DFT results

Q: What does rev-vdW-DF2 give for the bond-breaking step that turns adsorbed CH$_{2}$CHCHC into adsorbed CHCHCHC plus hydrogen adatom on Al/Rh-terminated RhAl(110) (remark: this method missed its lab check)?
A: The transition-state energy relative to the adsorbed reactant is 0.76 eV.

Task: estimate the r2SCAN+rVV10//rev-vdW-DF2 result for the reaction BHCl2* → BCl2* + H* on Ir(111) (remark: the same calculation in rev-vdW-DF2 missed its lab check; the saddle is mainly another motion than the bond's breaking).
Answer: transition-state energy relative to the adsorbed reactant 0.19 eV and E$_{TS}$ − E(gas-phase reactant) -1.42 eV

Q: What does r2SCAN+rVV10//rev-vdW-DF2 give for the bond-breaking step that turns adsorbed CH$_{2}$N into adsorbed HCN plus hydrogen adatom on N/Ti-terminated TiN(100) (remark: the same calculation in rev-vdW-DF2 missed its lab check)?
A: The transition-state energy relative to the adsorbed reactant is 0.92 eV.

Task: estimate the RPBE//rev-vdW-DF2 result for the reaction Al(MeCp)I* → Al(MeCp)* + I* on Al/Sc-terminated Al3Sc(111) (remark: an adsorbate has partly split).
Answer: transition-state energy relative to the adsorbed reactant 0.00 eV

Q: What does RPBE//rev-vdW-DF2 give for *CH$_{2}$CH → *C$_{2}$H$_{2}$ + *H on RuAl(100) (Al-terminated)?
A: The transition-state energy relative to the adsorbed reactant is 1.26 eV.

Task: estimate the RPBE//rev-vdW-DF2 result for the reaction Ru(CH3)Cp(CO)2* → Ru(cyclo[CCHCHCHCH])(CH3)(CO)2* + H* on Ru(0001) (remark: it probably has a faster way to split).
Answer: transition-state energy relative to the adsorbed reactant 0.37 eV and E$_{TS}$ − E(gas-phase reactant) -0.04 eV

Q: What does rev-vdW-DF2 give for W(CH$_{3}$)$_{5}$(a) → W(CH$_{3}$)$_{4}$(a) + CH$_{3}$(a) at the Si-terminated WSi$_{2}$(112) surface, tetragonal polymorph (remark: this method missed its lab check; further bonds break past the saddle)?
A: The transition-state energy relative to the adsorbed reactant is 0.09 eV.

Q: What does r2SCAN+rVV10//rev-vdW-DF2 give for the reaction SiH* → H* + Si* on Mo(110) precovered with 10.7 O per nm² (1.12 nm² cell) (remark: the same calculation in rev-vdW-DF2 missed its lab check on clean surfaces' barriers; the layer has a lower arrangement that the search missed; the barrier may be far too high, as the path may not begin at the reactant's lowest pose; the layer rearranges into a higher form than its reference, and a lower one may exist; the saddle is mainly another motion than the bond's breaking)?
A: The transition-state energy relative to the adsorbed reactant is 0.60 eV and the transition-state energy relative to that on the clean surface, both referenced to the gas phase is 0.75 eV.